Simulation summary

We ran r2SCAN+rVV10 on Ho(C₂O₄)F·4H₂O in C2/c and found that its hole effective mass at 11 degrees from the crystallographic c direction is 5.9 mₑ and its hole effective mass at 11 degrees from the direction perpendicular to the bc plane is 24 mₑ.
We ran r²SCAN on Ag₂RaO₄ in I4₁/a and found that its hole effective mass mh* in the (001) plane is 5.7 mₑ and its hole effective mass along [001] is 5.2 mₑ.
We ran r2SCAN+U on NiRb₆Si₂O₈ in P-1 and found that its hole effective mass along a direction 15° from [1−1−1] is 50 mₑ.
When C₁₂H₉NO₃S₂ in P-1 is calculated with r2SCAN+rVV10, the mh* (6° from b*) is 12 mₑ and the hole effective mass at 6 degrees from the crystallographic c direction is 48 mₑ.
When AgCs₂ClF₈ in Immm is calculated with r²SCAN, the hole effective mass along [010] is 20 mₑ and the hole mass along the a-axis is 28 mₑ.
We ran r2SCAN+U on CsCrS₂O₈ in P-3 and found that its hole effective mass mh* in the (001) plane is 10 mₑ.
We ran r2SCAN+rVV10 on CmAt2 in R3m and found that its hole effective mass mh* in the (001) plane is 0.66 mₑ and its hole effective mass along [001] is 0.74 mₑ.
When C₁₂H₁₂BiBr₃N₂ in P-1 is calculated with r2SCAN+rVV10, the hole effective mass along a direction 9° from [110] is 3.5 mₑ, the hole effective mass along a direction 21° from [1−11] is 5.3 mₑ and the hole effective mass mh* at 18° from the (001) normal is 25 mₑ.
When Co₂ZnCaF₈ in Cmmm is calculated with r2SCAN+U, the hole mass along the a-axis is 45 mₑ.
We ran r²SCAN on Sn₂NaKF₆ in R3 and found that its hole effective mass mh* in the (001) plane is 5.4 mₑ and its hole effective mass along [001] is 6.8 mₑ.
We ran r²SCAN on KRaBiTeO6 in P4/nmm and found that its hole effective mass mh* in the (001) plane is 0.57 mₑ and its hole effective mass along [001] is 1.8 mₑ.
When C₁₀H₁₀Br₂O₆ in Cc is calculated with r2SCAN+rVV10, the hole effective mass along [010] is 1.7 mₑ and the hole effective mass at 10 degrees from the crystallographic c direction is 36 mₑ.
We ran r2SCAN+rVV10 on HoDy₃Li₄Te₈ in R-3m and found that its hole effective mass mh* in the (001) plane is 0.87 mₑ and its hole effective mass along [001] is 0.34 mₑ.
When C₂H₃N (MeCN) in P2₁/c is calculated with r2SCAN+rVV10, the hole effective mass along [10−1] is 3.6 mₑ, the hole effective mass along [010] is 7.3 mₑ and the hole effective mass at 25 degrees from the direction perpendicular to the bc plane is 25 mₑ.
We ran r2SCAN+rVV10 on C₁₃H₁₉ClGeN₂ in P-1 and found that its hole effective mass along a direction 23° from [10−1] is 3.1 mₑ, its hole effective mass along a direction 4° from [101] is 4.4 mₑ and its mh* (3° from b*) is 42 mₑ.
When VNaF₆ in C2/m is calculated with r²SCAN, the hole effective mass along [010] is 6.5 mₑ and the hole effective mass along [001] is 7.0 mₑ.
When TiLiF₅ in Immm is calculated with r²SCAN, the hole effective mass along [001] is 3.0 mₑ, the hole effective mass along [010] is 3.6 mₑ and the hole mass along the a-axis is 11 mₑ.
When Ge8Se7S in P-1 is calculated with r2SCAN+rVV10, the hole effective mass mh* at 3° from the (001) normal is 0.67 mₑ, the hole effective mass at 31 degrees from the direction perpendicular to the bc plane is 1.3 mₑ and the hole effective mass at 30° from the b axis is 1.7 mₑ.
We ran r²SCAN on CrPrO₄Cl in C2/m and found that its hole effective mass along [001] is 0.58 mₑ.
We ran r²SCAN on BeLa₃SbS₇ in P6₃ and found that its hole effective mass mh* in the (001) plane is 4.4 mₑ and its hole effective mass along [001] is 0.80 mₑ.
We ran r²SCAN on ReTlF₆ in R-3m and found that its hole effective mass mh* in the (001) plane is 6.9 mₑ and its hole effective mass along [001] is 14 mₑ.
We ran r²SCAN on BaEu6H2Si3B6O26 in P6mm and found that its hole effective mass mh* in the (001) plane is 15 mₑ and its hole effective mass along [001] is 4.7 mₑ.
When Tl₃KCl₄ in Cmmm is calculated with r2SCAN+rVV10, the hole mass along the a-axis is 0.45 mₑ, the hole effective mass along [010] is 0.46 mₑ and the hole effective mass along [001] is 0.47 mₑ.
When ZnCd₂TeO₆ in R3 is calculated with r²SCAN, the hole effective mass mh* in the (001) plane is 2.3 mₑ and the hole effective mass along [001] is 4.0 mₑ.